{"compound": "V2W2Al", "space_group": "C2/m", "method": "r2SCAN", "Vzz(Al) [×10²¹ V/m²]": 1.69, "Al quadrupolar asymmetry parameter ηQ": 0.38, "magnitude of CQ(Al) [MHz]": 6.00, "highest Al NQR frequency [MHz]": 1.75}
{"compound": "C9H12OS5", "space_group": "P-1", "method": "r2SCAN+rVV10", "S 3p orbital occupancy per atom": 3.9, "occupied S 3p band center relative to the valence band maximum [eV]": -2.86}
{"compound": "LaMnO4", "space_group": "I41/amd, #141", "method": "r2SCAN+U", "mean Bader basin volume V_Bader of La [Å^3]": 17.8, "mean Bader basin volume V_Bader of Mn [Å^3]": 7.8, "mean Bader basin volume V_Bader of O [Å^3]": 16.0}
{"compound": "SrAu8Zn4", "space_group": "I4/mmm, #139", "method": "r2SCAN", "interband part of Im ε(ω) at a photon energy of 3 eV": 4.7, "interband part of Im ε(ω) at a photon energy of 5 eV": 4.8}
{"compound": "Cs4MnSbCl12", "space_group": "P4/mmm, #123", "method": "r2SCAN+U+rVV10", "conduction-band effective mass parallel to the ab plane [m₀]": 1.3, "electron effective mass me* along the c direction [m₀]": 2.9}
{"compound": "Rb2U3O8(TeO3)2", "space_group": "P-1, #2", "method": "r2SCAN", "elastic constant C24 [GPa]": 12.8, "elastic constant C25 [GPa]": 3.1, "elastic constant C26 [GPa]": -1.8, "elastic constant C34 [GPa]": 17.2, "elastic constant C35 [GPa]": 0.7, "elastic constant C36 [GPa]": 8.2}
{"compound": "Ag2ZnSiTe4", "space_group": "I-4, #82", "method": "r2SCAN+rVV10", "density of states effective mass for electrons [m₀]": 0.14, "NC (300 K) [cm⁻³]": 1.2e+18, "CB1–CB2 separation [eV]": 0.73, "effective mass of holes [m₀]": 0.48, "DOS effective mass m*_DOS (holes) [m₀]": 0.54, "300 K effective density of valence-band states NV [cm⁻³]": 1e+19}
{"compound": "RbGdMnTe3", "space_group": "Cmcm, #63", "method": "r2SCAN+rVV10", "density of states effective mass for electrons [m₀]": 5.3, "NC (300 K) [cm⁻³]": 3.1e+20, "energy difference from the first conduction band to the next with the same spin [eV]": 0.00, "effective mass of holes [m₀]": 1.4, "DOS effective mass m*_DOS (holes) [m₀]": 2.0, "300 K effective density of valence-band states NV [cm⁻³]": 7e+19}
{"compound": "Zn(N3)2", "space_group": "C2", "method": "r2SCAN", "density of states effective mass for electrons [m₀]": 2.5, "NC (300 K) [cm⁻³]": 1e+20, "CB1–CB2 separation [eV]": 0.20, "effective mass of holes [m₀]": 2.1, "DOS effective mass m*_DOS (holes) [m₀]": 2.2, "300 K effective density of valence-band states NV [cm⁻³]": 8.2e+19}
{"compound": "Rb2Co(SO4)2·6H2O", "space_group": "P21/c", "method": "HSE06", "largest unsigned sphere-projected magnetic moment among cobalt sites [μB]": 2.65}
{"compound": "Hf2Au6Zn", "space_group": "C2/m, #12", "method": "r2SCAN", "DOS at the Fermi level [per eV per atom]": 0.33}
{"compound": "Sc2Cu2Bi", "space_group": "P4/mbm, #127", "method": "r2SCAN", "interband part of Im ε(ω) at a photon energy of 3 eV": 15, "interband part of Im ε(ω) at a photon energy of 5 eV": 7.3}
{"compound": "HgGeSe", "space_group": "Pmn21, #31", "method": "r2SCAN+rVV10 shifted to the HSE06 gap", "theoretical absorption threshold measured from the band-gap energy [eV]": 0.77, "direct absorption edge (α = 10 μm⁻¹) [eV]": 1.93, "α_direct at λ = 589 nm [per μm]": 21, "maximum theoretical PV efficiency for a 0.5-micrometer-thick absorber (direct absorption only) [%]": 8.6}
{"compound": "RbAlP2O7", "space_group": "P-1, #2", "method": "r2SCAN", "O 2p orbital occupancy per atom": 5.1, "occupied O 2p band center relative to the valence band maximum [eV]": -2.98}
{"compound": "low-temperature Ru2Ge3", "method": "r2SCAN", "mean Bader basin volume V_Bader of Ru [Å^3]": 16.3, "mean Bader basin volume V_Bader of Ge [Å^3]": 14.4}
{"compound": "Y4PtIn3", "space_group": "P4/mmm, #123", "method": "r2SCAN", "wavelength of the reflectance dip [nm]": 660, "reflectance at the dip [%]": 51}